Simulation summary

When the (110) CoNi₂Cu surface in P4/mmm (5.2 Å slab) is calculated with HSE12s (remark: doubtful: the cells may be in different spin or electronic states, so their differences needn't come from the stated change), the DOS within ~0.2 eV of EF is 0.233 states/eV per atom, the spin polarization ratio near the Fermi energy is 7.98 % and the largest on-site spin moment is 2.299 μB.